Simulation summary

beta-gallia (space group C2/m, #12), Zn–N complex (ZnGa–NO), charge +2, at a 4-fold site of Ga and a 3-fold site of O, C1 symmetry, atom: the defect's N, with 1 O and 1 Zn as neighbours by DFT-r2SCAN => O-N-Zn angle 117 °